With GGA-PBEsol, we obtain for Nb7As4 (space group C2/m) a resistivity rise at 300 K of 0.36 % per K, a resistivity at 77 K of 16 μΩ cm, a resistivity of 8nm wire along best of three axes at 300 K of 120 μΩ cm, a current weighted mean free path at 300 K of 2.2 nm, a Drude lifetime at 300 K of 7.2 fs and an electronic thermal conductivity by Wiedemann Franz at 300 K of 6.8 W/(m K). Calculations on hexagonal indium(II) sulfide (space group P6_3/mmc) (at 300 kelvin) with r²SCAN+rVV10 yield a lattice thermal conductivity of 11 W/(m K), an isotopically pure lattice thermal conductivity of 11 W/(m K), a lattice thermal conductivity in 100 nm grains of 5.7 W/(m K), a lattice thermal diffusivity of 7.7 mm²/s, an isochoric heat capacity of 1.45 MJ/(m³ K) and a heat capacity weighted anharmonic linewidth percent of frequency of 0.67. Calculations on orthorhombic SrAg2SiS4 (space group I222) with r²SCAN (remark: signs depend on the cell's orientation) yield a piezoelectric strain coefficient (d14) of -7.1 pC/N, a piezoelectric strain coefficient (d25) of -0.5 pC/N and a piezoelectric strain coefficient (d36) of -5.6 pC/N. Calculations on trigonal CaBiSbO6 (space group P-31c) (at 300 kelvin) with r²SCAN yield a lattice thermal conductivity of 7.3 W/(m K), an isotopically pure lattice thermal conductivity of 7.4 W/(m K), a lattice thermal conductivity in 100 nm grains of 4.6 W/(m K), a lattice thermal diffusivity of 3.2 mm²/s, an isochoric heat capacity of 2.26 MJ/(m³ K) and a heat capacity weighted anharmonic linewidth percent of frequency of 1.2.